Relaxed structures from a DFT study of F on C's site next to Ge on Si's site in SiC (P63mc); 4H polytype, on the C site with 4 Si at 1.88 to 1.90 Å and the Si site with 4 C at 1.88 to 1.89 Å

They can include metastable forms, forms that only their symmetry keeps from distorting, and reference structures, such as a clean host or a free molecule. Many lattices were held, and may come from another functional. Learned potentials proposed many of the starting structures, and made any amorphous part.

A supercell with the defect (79 C, 1 F, 1 Ge and 79 Si atoms, charge -1), relaxed in r2SCAN:
160
Lattice="-6.1558 10.6622 0 7.6948 -2.6655 -10.0772 -12.3116 -5.3311 0" pbc="T T T"
Si 0.032 -5.342 -10.069
Si 1.531 -2.617 -10.074
Si 4.656 -2.583 -10.072
Si 0 -0.009 -10.073
Si -7.638 2.658 -10.076
Si 1.483 2.674 -10.072
Si -0.018 5.338 -10.067
Ge -4.41 2.543 -10.027
Si -1.649 2.533 -10.005
Si -3.046 5.631 -10.043
C -6.153 -5.324 -8.2
C -3.07 -5.335 -8.2
C -7.708 -2.661 -8.207
C -4.616 -2.667 -8.199
C -1.526 -2.667 -8.205
C 1.542 -2.652 -8.184
C 4.624 -2.644 -8.187
C -9.236 -0.001 -8.192
C -6.16 -0.008 -8.189
C -3.076 -0.01 -8.184
C 0 0.001 -8.182
C 3.075 0.011 -8.19
C -10.767 2.66 -8.21
C -7.683 2.662 -8.19
C 1.526 2.67 -8.184
C -6.145 5.331 -8.185
C -3.073 5.338 -8.209
C -0.005 5.336 -8.183
C -4.617 2.643 -8.068
C -1.549 2.65 -8.139
Si -4.614 -6.227 -7.574
Si -3.067 -3.554 -7.573
Si 0.003 -3.554 -7.554
Si -6.166 -3.547 -7.573
Si -7.697 -0.892 -7.559
Si -4.62 -0.892 -7.552
Si -1.538 -0.896 -7.553
Si -9.229 1.778 -7.565
Si 3.073 1.785 -7.558
Si -7.689 4.439 -7.551
Si -1.536 4.441 -7.556
Si 1.536 4.447 -7.555
Si 0.004 7.117 -7.56
Si 1.542 -0.878 -7.547
Si 4.62 -0.871 -7.546
Si -6.162 1.765 -7.534
Si -3.083 1.757 -7.499
Si 0 1.774 -7.54
Si -4.621 4.436 -7.544
Si -3.073 7.134 -7.547
C -7.685 -6.208 -5.67
C -9.238 -3.551 -5.662
C -6.187 -3.535 -5.705
C -3.047 -3.536 -5.705
C -10.776 -0.888 -5.661
C -7.698 -0.888 -5.665
C -4.62 -0.889 -5.675
C -1.536 -0.887 -5.656
C 1.543 -0.883 -5.655
C -12.315 1.774 -5.668
C -9.233 1.772 -5.67
C -10.772 4.401 -5.708
C -7.705 4.446 -5.669
C -1.548 4.444 -5.663
C -4.619 4.451 -5.652
C -6.153 7.111 -5.659
C -3.077 7.111 -5.664
C -6.169 1.772 -5.645
C -3.075 1.768 -5.625
C 0.001 1.777 -5.649
Si -4.616 -2.715 -5.056
Si -10.771 2.66 -5.055
Si -9.215 -5.329 -5.037
Si -6.089 -5.299 -5.034
Si -10.77 -2.666 -5.034
Si -7.692 -2.665 -5.048
Si -1.542 -2.667 -5.042
Si -9.229 0 -5.041
Si -6.151 -0.005 -5.04
Si -3.086 -0.011 -5.032
Si 0.002 -0.001 -5.03
Si -13.844 2.681 -5.047
Si -7.702 2.675 -5.04
Si -4.626 2.665 -5.035
Si -1.54 2.666 -5.029
Si -6.175 5.332 -5.034
Si -3.084 5.336 -5.034
Si -0.004 5.333 -5.041
Si -9.295 5.362 -5.04
Si -4.617 8 -5.037
C -7.678 -2.671 -3.151
C -4.611 -2.578 -3.173
C -12.312 -0.003 -3.154
C -9.229 -0.009 -3.152
C -6.155 0.011 -3.151
C -13.857 2.65 -3.163
C -10.769 2.654 -3.163
C -7.699 2.662 -3.152
Si -10.777 6.231 -3.212
C -4.618 7.999 -3.15
C -9.226 -5.33 -3.146
C -10.766 -2.668 -3.147
C -3.072 0.02 -3.148
C 0.002 -0.001 -3.143
C -4.625 2.675 -3.146
C -1.535 2.677 -3.146
C -12.363 5.277 -3.132
C -9.187 5.289 -3.141
C -6.168 5.34 -3.141
C -3.086 5.332 -3.149
C -7.708 7.994 -3.14
Si -7.672 -4.454 -2.504
Si -10.76 -4.449 -2.52
Si -12.303 -1.776 -2.519
Si -9.217 -1.787 -2.521
Si -6.144 -1.759 -2.526
Si -3.08 -1.745 -2.519
Si -13.857 0.881 -2.524
Si -10.767 0.877 -2.526
Si -7.692 0.892 -2.531
Si -4.617 0.898 -2.522
Si -1.531 0.901 -2.523
Si -12.316 3.52 -2.522
Si -9.234 3.541 -2.518
Si -15.381 3.553 -2.522
Si -6.17 3.562 -2.52
Si -3.083 3.557 -2.52
Si -7.721 6.211 -2.497
Si -4.63 6.221 -2.522
Si -6.161 8.879 -2.519
F -10.571 6.936 -0.859
C -10.738 -4.454 -0.626
C -12.296 -1.782 -0.629
C -9.207 -1.798 -0.626
C -6.163 -1.716 -0.62
C -3.025 -1.657 -0.613
C -10.761 0.836 -0.631
C -13.87 0.857 -0.629
C -7.695 0.895 -0.633
C -4.612 0.917 -0.622
C -1.504 0.925 -0.631
C -12.315 3.397 -0.648
C -15.38 3.544 -0.626
C -9.244 3.482 -0.627
C -6.172 3.565 -0.622
C -3.082 3.555 -0.628
C -13.774 6.221 -0.621
C -7.808 6.209 -0.595
C -4.653 6.22 -0.627
C -6.161 8.875 -0.627
Si -10.755 -2.676 -0.004
Si -13.838 -2.646 -0.004
Si -12.315 -0.015 -0.005
Si -9.217 -0.022 -0.009
Si -13.861 2.627 0.001
Si -10.773 2.589 -0.001
Si -4.625 2.687 0
Si -18.448 5.328 -0.011
Si -3.104 5.326 -0.009
Si -4.619 7.997 -0.003
